Formula	Symmetry	Case	Functional	Result
corundum O3V2	-	neutral missing oxygen atom, 40-atom cell	PBEsol	density of states within about 0.4 eV of the Fermi energy 0.555 states/eV per atom; spin polarization ratio near the Fermi energy 18.07 %; total spin magnetic moment of the cell 16.39 Bohr magnetons; max. atomic spin moment ms 0.873 Bohr magnetons
FeSb2	-	(001) film, about 8 Å thick, with Co for the outermost Fe	AM05	net magnetic moment μ 0.34 μB/atom
Br4MnZn	No. 10	freestanding sheet, 1 layer	LDA	conduction band minimum below the vacuum level 4.90 eV
AgAl(10-11) surface	No. 166	7.7 Å film	PW91	specific surface energy 0.88 J/m²
Al2GaInP4(11-20) surface	No. 160	5.9 Å film	PBEsol	specific surface energy 0.91 J/m²
Fe7Ru	No. 229	neutral missing iron atom (next to 8 Fe), 32-atom cell, Ru-rich	MACE-MPA-0 (machine-learned potential)	ΔEf 2.08 eV
Al3As2P(1 0 0) surface	No. 119	9.9 Å film	HSE06	calculated energy gap 1.43 eV
In2S3	No. 166	freestanding sheet, 2 layers	LDA	conduction band minimum below the vacuum level 6.14 eV